Calculated properties

With r2SCAN+D3(BJ)-ATM, we obtain for a Sn substitutional on Al (site 1 of 2) in Ga$_{2}$AlP$_{3}$ [Pm, #6] (1 in every 4 substituted) a ΔE$_{sub}$ of 2.46 eV.